Computed values

At the DFT (r2SCAN) level, ordered Mg₀.₅Hg₀.₂₅Zn₀.₂₅S (1 0 0) [I-42m, #121] (5.7 Å thick layer) shows a calculated Eg (direct) of 2.472 eV.
At the DFT (r2SCAN) level, Pt₄Cu₃ [I4/mmm, #139] shows a lattice parameter a of 2.745 angstrom and a length of lattice vector c of 25.45 angstrom.